Computed values

Formula & Case & Method & Remark & Thermochemical threshold energy at 0 K [eV] \\
\hline
gas-phase EI fragmentation pathway CoOCl$_2$ + e⁻ → CoCl$_2$ + O⁺ + 2e⁻ & - & PBE0-D3(BJ)//ωB97X-D3(BJ) & not checked against measurements & 15.50 \\
the gas-phase ion-pair formation e⁻ + Co(C2Me2)(CO)(NO) → Co(C2Me2)(NO)⁻ + CO⁺ + e⁻ & C2Me2: 2-butyne & r2SCAN-D4//ωB97X-D3(BJ) & not checked against measurements & 14.71 \\
the gas-phase dissociative electron attachment e⁻ + WF5(OtBu) → WF4(OtBu)⁻ + F & - & B2GP-PLYP-D3(BJ)//ωB97X-D3(BJ) & not checked against measurements & 3.51 \\
gas-phase DEA reaction SnFBr$_3$ + e⁻ → SnBr$_3$ + F⁻ & - & CCSD(T)//ωB97X-D3(BJ) & not checked against measurements & 1.29 \\
the gas-phase dissociative electron attachment e⁻ + InMe2(nPr) → InMe(nPr) + CH3⁻ & - & B2GP-PLYP-D3(BJ)//ωB97X-D3(BJ) & not checked against measurements & 2.67 \\
gas-phase electron-impact dissociative ionization Co(NO) + e⁻ → NO⁺ + Co + 2e⁻ & - & PBE0-D3(BJ)//ωB97X-D3(BJ) & not checked against measurements; the double hybrid and the other functionals disagree; a ground state's spin is unsure; lacks the spin-orbit correction & 10.88 \\
gas-phase EI fragmentation pathway SiHFClBr + e⁻ → SiFClBr + H⁺ + 2e⁻ & - & r2SCAN-D4//ωB97X-D3(BJ) & not checked against measurements & 17.34 \\
gas-phase EI fragmentation pathway GeH$_3$Br + e⁻ → GeH$_2$Br + H⁺ + 2e⁻ & - & CCSD(T)//ωB97X-D3(BJ) & not checked against measurements & 17.12 \\
gas-phase dissociative ionization e⁻ + SnH2Me2 → SnHMe2 + H⁺ + 2 e⁻ & - & PBE0-D3(BJ)//ωB97X-D3(BJ) & not checked against measurements & 16.76 \\
electron-induced fragmentation of gas-phase SbCl into Cl⁺, a neutral antimony atom and 2 outgoing electrons & - & PBE0-D3(BJ)//ωB97X-D3(BJ) & not checked against measurements & 16.15 \\
gas-phase DEA reaction SiOBr$_2$ + e⁻ → SiBr$_2$ + O⁻ & - & CCSD(T)//ωB97X-D3(BJ) & not checked against measurements & 4.06 \\
the gas-phase dissociative ionization e⁻ + InH2(OSiMe3) → InH(OSiMe3) + H⁺ + 2 e⁻ & - & ωB97M-V//ωB97X-D3(BJ) & not checked against measurements & 16.42 \\
the gas-phase ion-pair formation e⁻ + iPrNH2 → CH3CH(CH2)NH2⁺ (rearranged) + H⁻ + e⁻ & parent molecule: isopropylamine & r2SCAN-D4//ωB97X-D3(BJ) & not checked against measurements & 8.25 \\
ClO⁻ + F dissociation channel of electron attachment to an isolated ClOF molecule & - & ωB97M-V//ωB97X-D3(BJ) & not checked against measurements & -0.66 \\
gas-phase DEA reaction GaHI$_2$ + e⁻ → GaHI + I⁻ & - & PBE0-D3(BJ)//ωB97X-D3(BJ) & not checked against measurements & 0.06 \\
the gas-phase ion-pair formation e⁻ + TiMeF2 → TiF2⁺ + CH3⁻ + e⁻ & - & B2GP-PLYP-D3(BJ)//ωB97X-D3(BJ) & not checked against measurements & 10.65 \\
the gas-phase dissociative electron attachment e⁻ + ZrF(NMe2) → Zr(NMe2)⁻ + F & - & B2GP-PLYP-D3(BJ)//ωB97X-D3(BJ) & not checked against measurements; a ground state's spin is unsure; spin-contaminated & 6.34 \\
gas-phase dissociative ionization e⁻ + PdCp(allyl) → PdCp + allyl⁺ + 2 e⁻ & - & B2GP-PLYP-D3(BJ)//ωB97X-D3(BJ) & not checked against measurements; a structure keeps a stray imaginary mode & 11.32 \\
the gas-phase dissociative ionization e⁻ + GeCl2(NMe2) → GeCl(NMe2)⁺ + Cl + 2 e⁻ & - & PBE0-D3(BJ)//ωB97X-D3(BJ) & not checked against measurements & 10.35 \\
electron-impact cracking of WBr4 gas to WBr3⁺ + Br + 2e⁻ & - & B2GP-PLYP-D3(BJ)//ωB97X-D3(BJ) & not checked against measurements; a ground state's spin is unsure & 11.28 \\
the gas-phase ion-pair formation e⁻ + ZrCp(OH)3 → ZrCp(OH)2⁺ + OH⁻ + e⁻ & - & PBE0-D3(BJ)//ωB97X-D3(BJ) & not checked against measurements & 9.24 \\
gas-phase DEA reaction NiI$_2$ + e⁻ → NiI + I⁻ & - & B2GP-PLYP-D3(BJ)//ωB97X-D3(BJ) & not checked against measurements & -1.05 \\
gas-phase dissociative ionization e⁻ + dmap → (CH3)2NCH2CHCH3 + O⁺ + 2 e⁻ & parent molecule: 1-dimethylamino-2-propoxyl radical & CCSD(T)//ωB97X-D3(BJ) & not checked against measurements & 17.46 \\
gas-phase ion-pair formation e⁻ + Sn(acac)2 → Sn(acac)⁺ + acac⁻ + e⁻ & acac: acetylacetonato & B2GP-PLYP-D3(BJ)//ωB97X-D3(BJ) & not checked against measurements & 6.49 \\